One impact of a neutral 5 eV H atom on free h-BN monolayer in vacuum (θ = 0°, impact point 0.1 Å from the uppermost B atom, impact parameter 0.10 Å to a top-level B and 1.38 Å to a top-level N, Ts = 0 K, depth positive below the highest host atom, negative above) was studied in r2SCAN molecular dynamics (remark: one trajectory, not a mean), where its potential energy gain after 0.3 fs equals -0.04 eV, its potential energy gain after 2.3 fs equals -0.01 eV, its potential energy gain after 4.4 fs equals 0.23 eV, its potential energy gain after 7 fs equals 4.08 eV, its potential energy gain after 7.4 fs equals 4.79 eV and its potential energy gain after 10.5 fs equals 0.51 eV.
The recoil ejection of HfS4 from the surface of reconstructed, initially unterminated m-HfO2(001) with S substituting for O (8.5 per nm²) (17.59 eV outward normal kick, whole HfS4 moiety with shared ligands, anchored by 2 Hf-O and 7 S-Hf bonds, Hf 1.38 Å below the highest atom, 1.06 nm² cell, 0 K, 1 trajectory) was studied in r2SCAN molecular dynamics, where its potential energy gain after 173.79 fs equals 11.66 eV, its potential energy gain after 194.79 fs equals 13.47 eV, its potential energy gain after 242.64 fs equals 11.60 eV and its potential energy gain after 296.81 fs equals 12.11 eV.